Calculated properties

Pmmn Ag3Sn(001) on R-3m SrSn2As2(0001)
functional: r2SCAN+rVV10
work of separation: 0.66 J/m²
shortest distance across: 2.86 Å
contact potential: 0.71 eV